DFT results

r²SCAN+rVV10 with HSE06 band edges predicts that a film of Ru(0001) on AlN(10−10) has an electron injection barrier of 3.25 eV.

r²SCAN gives Br as an interstitial at the interface of Ge on Si(110) (1.59×10¹⁴ per cm²) (remark: another sort of site lies lower) a segregation energy relative to bulk silicon of -0.25 eV, a segregation energy relative to bulk germanium of -0.01 eV and an impurity energy in bulk germanium relative to bulk silicon of -0.23 eV.

r²SCAN+rVV10 gives Fm-3m TiC(100) on Pa-3 RuTe2(100) (remark: this method failed a lab check: work of separation) an interfacial work of separation of 0.66 J/m2.

r²SCAN+rVV10 with HSE06 band edges predicts that InAs(110)/cubic CdS(110) has a ΔE<sub>v</sub> (InAs relative to CdS) of 1.39 eV.

r²SCAN+rVV10 gives Pt<sub>2</sub>Ge(10-10) on a Ni(100) substrate an interfacial work of separation of 4.24 J/m2, a closest atomic contact across the interface of 2.37 Å and a Φ(Pt<sub>2</sub>Ge) − Φ(Ni) of 0.07 eV.

r²SCAN+rVV10 with HSE06 band edges gives monolayer BiOBr on TiSe2 (remark: this method failed a lab check: a barrier's change between two contacts, against spectra) a hole injection barrier of 2.561 eV.

r²SCAN predicts that amorphous Be0.6P0.4O1.6 on SiGe3 (remark: a learned potential made the glass; this method failed its lab check) has an insulator density of 2.199 g cm⁻³ and an electronic dielectric constant of the gate insulator of 2.222.

r²SCAN+rVV10 with HSE06 band edges gives ScPdSb(110)/Ag<sub>2</sub>SiO<sub>3</sub>(011) a ΔE<sub>v</sub> (ScPdSb relative to Ag<sub>2</sub>SiO<sub>3</sub>) of 1.98 eV and a ΔE<sub>c</sub> (ScPdSb relative to Ag<sub>2</sub>SiO<sub>3</sub>) of 0.36 eV.

r²SCAN predicts that Sc<sub>3</sub>Pt on top of HfO<sub>2</sub> (remark: a learned potential made the glass) has a separated-electrode WF of 3.128 eV and an unrelaxed work of separation of 3.911 J/m2.

r²SCAN+rVV10 gives tetragonal PbTiO<sub>3</sub>(100) on a cubic LaAlO<sub>3</sub>(110) substrate an interfacial work of separation of 1.86 J/m2, a closest atomic contact across the interface of 1.91 Å and an interfacial dipole shift of -0.07 eV.

r²SCAN+rVV10 with HSE06 band edges gives GeSb<sub>2</sub>Te<sub>4</sub>(0001)/WSe<sub>2</sub>(0001) a ΔE<sub>v</sub> (GeSb<sub>2</sub>Te<sub>4</sub> relative to WSe<sub>2</sub>) of 0.38 eV.

r²SCAN with hybrid band edges predicts that amorphous Hf0.7Sm0.3O1.85 on GaN (remark: a learned potential made the glass; this method failed a lab check: barrier for electrons; 4f levels left out) has a CBO (Hf<sub>0.7</sub>Sm<sub>0.3</sub>O<sub>1.85</sub> relative to GaN) of 1.946 eV.